DFT results

transition-state theory on r2SCAN+rVV10 (no better than guessing on published processes) gives the initial uptake of tricarbonyl(trimethylenemethane)ruthenium after the inhibitor (dimethylamino)trimethylsilane (100 Pa; a layer with a one-molecule gap in each cell wherever it stays) on bare Ru(0001) versus amorphous Si3N4 with 4.3 F and 4.3 NH per nm² (precursor at 10 Pa) (remark: this method missed its lab check on sticking probabilities; first steps on ideal surfaces, not a film's selectivity; one patch of a glass that a learned potential made; the slab has a lower form; this approach missed its lab check on selectivity; uptake on Ru(0001) may be too high; uptake on fluorinated Si3N4 may be too low) a log10 of the uptake rate on Ru(0001) over that on fluorinated Si3N4 (150 °C) of 15.0.